Simulation summary

With DD-PBE0 on r2SCAN geometries, we obtain for a single interstitial K atom in a-Nb<sub>2</sub>O<sub>5</sub> (electron chemical potential at midgap) (remark: not checked against measurements; a learned potential made the glass) a most stable charge state of 1 e.
With PBEsol (partly with r2SCAN force constants) + T-matrix and Boltzmann transport, we obtain for a substitutional manganese impurity at the gallium site (Mn<sub>Ga</sub>) in wurtzite GaN (defect charge -1, spin moment 5 μ<sub>B</sub>, concentration 1·10²⁰ cm⁻³, neglecting scattering by free electrons and holes) (remark: the same calculation in r2SCAN missed its lab check on dopants that give free carriers; the defect's scattering is probably a little low; leaves out scattering by the defect's spin or reorientation) a mean phonon-defect scattering rate (1 THz) of 0.048 ns⁻¹, a mean phonon-defect scattering rate (1.5 THz) of 0.24 ns⁻¹, a mean phonon-defect scattering rate (2 THz) of 0.78 ns⁻¹, a mean phonon-defect scattering rate (3 THz) of 4.7 ns⁻¹, a mean phonon-defect scattering rate (4 THz) of 29 ns⁻¹ and a mean phonon-defect scattering rate (6 THz) of 34 ns⁻¹.